Simulation summary

formula & space group & case & functional & result \\
\hline
Ca5H5BrCl9 & P1 & close pair & GGA-PBEsol & a-axis lattice constant 10.78 Å; unit-cell parameter b 10.94 Å; lattice constant c 11.01 Å; minimum distance between the two bromine atoms 3.954 Å \\
HfNb2CN2 & I4mm & F substituting for C, 1 in 5 & r²SCAN & a-axis lattice constant 3.156 Å; lattice constant c 13.84 Å; average of the 6 shortest interatomic distances from the doping site 2.478 Å; relative change in volume per atom 1.641 % \\
Mo4S4Se3Te & Cm & - & r2SCAN+D3(BJ) & a-axis lattice constant 26.59 Å; unit-cell parameter b 3.265 Å; lattice constant c 5.650 Å \\
HfTaNb intermetallic & No. 156 & - & r²SCAN & a-axis lattice constant 4.746 Å; lattice constant c 2.968 Å; calculated density 12.97 g/cc; mean nearest-neighbor separation 2.865 Å; minimum distance between any two atoms 2.830 Å \\
IGZO (InGaZnO$_4$) & No. 160 & Li on the Ga site, 1 out of 7 & r²SCAN & a-axis lattice constant 3.322 Å; lattice constant c 25.49 Å; average of the 5 shortest interatomic distances from the doping site 2.048 Å; relative change in volume per atom -0.345 % \\
Y$_3$Cu intermetallic & No. 123 & - & r²SCAN & a-axis lattice constant 3.488 Å; lattice constant c 8.953 Å; calculated density 5.036 g/cc; mean nearest-neighbor separation 3.120 Å; minimum distance between any two atoms 2.998 Å \\
SrMg$_2$CrN$_4$ (strontium magnesium chromium nitride) & No. 31 & - & HSE & a-axis lattice constant 7.203 Å; unit-cell parameter b 5.595 Å; lattice constant c 5.377 Å \\
magnesium pyrovanadate (Mg$_2$V$_2$O$_7$) & No. 12 & - & HSE & a-axis lattice constant 6.422 Å; unit-cell parameter b 8.598 Å; lattice constant c 4.923 Å \\